| Compound | Case | Functional | Closest O···Zr contact, O of the molecule to Zr of the surface [Å] | Closest H···O contact, H of the molecule to O of the surface [Å] | Maximum O-H bond elongation upon adsorption [%] | net Bader charge on the adsorbed molecule [e] |
|---|---|---|---|---|---|---|
| hydroxylated monoclinic ZrO2 (-111) surface with a bridging OH density of 4.5 nm⁻² | H2O adsorbed on a full inhibitor layer of 3-hexyne (bound by hexyne + H* → C6H11*; 3.0 per nm²), surface cell area 1.33 nm² | r2SCAN+rVV10 | 2.32 | 1.66 | 4 | 0.00 |